When AlGa$_3$Cu$_4$Sc$_2$ (P-4m2, No. 115) is calculated with HISS, the density of electronic states g(E) within roughly 0.4 eV on either side of the Fermi level is 0.386 states/eV per atom.
We ran HSE06@PBE on a neutral Te vacancy (site 2 of 2) in a sheet of Mo5Se8Te2 (30-atom cell) (remark: doubtful) and found that its EA is 4.0 eV.
When PtBa$_2$Si (Amm2, No. 38) is calculated with r2SCAN, the density of electronic states g(E) within roughly 0.4 eV on either side of the Fermi level is 0.573 states/eV per atom.
When AlPtW$_4$Nb$_2$ (Pm, No. 6) is calculated with r2SCAN, the density of electronic states g(E) within roughly 0.4 eV on either side of the Fermi level is 0.904 states/eV per atom and the ΔH$_{mix}$ relative to W$_6$PtAl (Pm-3) and Nb$_6$PtAl (Pm-3) is 26.53 meV per atom.
When a neutral Au-on-Ca antisite in Al$_2$AuPtCa (P4/nmm, No. 129) (30-site supercell, all Δμ = 0 relative to the elemental phases) is calculated with HSE06 (remark: doubtful: it includes the strain energy of another functional's geometry), the defect formation energy is 2.4 eV.
When a Ti$_4$CO$_5$(100) slab (C2/m, No. 12) (6.1 Å thick film) is calculated with HISS (remark: doubtful: it includes the strain energy of another functional's geometry), the γ$_{surf}$ is 0.8 J/m2.
We ran PET-OMat-S (machine-learned potential) on Ca2PdIn (P4/mmm) (remark: doubtful: it relaxed to a cell whose proportions differ from the given one's by over 8%; without LO-TO splitting) and found that its highest-frequency Γ mode without LO–TO splitting is 224 cm⁻¹.
When a S-on-O substitution (3-fold site) in SnSiO$_4$ (Cmmm, No. 65) (1 of 16 replaced) is calculated with PBEsol, the energy of substitution is 4.2 eV.
When Mn substituting for Mg in MgLa2N2 (I4/mmm) (1 in 5) is calculated with HSE06, the density of electronic states g(E) within roughly 0.4 eV on either side of the Fermi level is 0.256 states/eV per atom, the spin polarisation near the Fermi level is 3.00 %, the total magnetic moment per cell is 3.866 μB and the maximum spin magnetic moment on a single atom is 3.717 μB.
We ran OFR2 on ZrHf$_7$C$_2$N$_2$ (C2, No. 5) (remark: doubtful: it includes the strain energy of another functional's geometry) and found that its ΔH$_{mix}$ relative to Zr$_4$CN (I-4m2) and Hf$_4$CN (I-4m2) is -2.825 meV per atom.
When a (100) film of BaPt2Zn4 (about 8 Å thick (on the ordered crystal's own axes), with Mg for the outermost Zn) is calculated with GAM, the density of electronic states g(E) within roughly 0.2 eV on either side of the Fermi level is 0.400 states/eV per atom.
We ran HISS on ZnSn$_3$O$_4$ (Amm2, No. 38) and found that its calculated E$_g$^dir is 2.322 eV and its hole effective mass (harmonic mean over directions) is 0.751 m₀.
We ran SCAN+rVV10 on an AlGa$_4$N$_2$P$_3$(11-20) slab (R3m, No. 160) (3.6 Å thick film) and found that its EA is 3.4 eV.
We ran optB88-vdW on a sheet of ZrSn4S2Se8 (Cm) (2 layers) and found that its E$_{vac}$ − E$_{VBM}$ is 6.0 eV.
When a Pd$_2$ScY(110) slab (Fm-3m, No. 225) (4.8 Å thick film) is calculated with vdW-DF3-opt1, the density of electronic states g(E) within roughly 0.2 eV on either side of the Fermi level is 0.812 states/eV per atom.
We ran SG4 on a GaPd$_2$Sr$_2$(100) slab (Fdd2, No. 43) (10.1 Å thick film) (remark: doubtful: it includes the strain energy of another functional's geometry) and found that its γ$_{surf}$ is 1.0 J/m2.